Computed values

1. a free-standing (011) film of 8 cation layers cut from polar orthorhombic (Pca21) HfO2, polar axis c, with 1 × (O replaced by N on the positive face and H⁺ added on the negative face) per 37 Å² cell: HSE06 on r2SCAN+rVV10 geometries (remark: not checked against measurements; the bare film is only metastable) energy of reaction of NH3 with the clean slab to give surface charges and H2O, per charge pair (negative if downhill) 0.332 eV
2. substrate-free ZrO2 film with a thickness of 8 cation layers, cut parallel to the (101) plane of the polar Pca21 crystal, polar along c, each face carrying 1 NH in place of 1 O per 37 Å²: HSE06 on r2SCAN+rVV10 geometries (remark: not checked against measurements; includes the effect of the field from its faces' net charge; the bare film is only metastable; it may have no barrier to the lower form; only metastable) reaction energy ΔE per replacement of O with NH on the pristine film, consuming NH3 and releasing H2O (negative if favourable) 0.858 eV
3. free-standing (100) slab of tetragonal (P42/nmc) Hf0.5Zr0.5O2 with 8 cation layers, indexed with a = 3.6 Å, b = 3.6 Å, c = 5.2 Å, alternating Hf/Zr layers, coverage of 3 HF per 37 Å² surface cell on each side: r2SCAN on r2SCAN+rVV10 geometries (remark: not checked against measurements; the bare film is only metastable; it may have no barrier to the lower form; only metastable) reaction energy per HF taken up by the bare film (negative if exothermic) -1.980 eV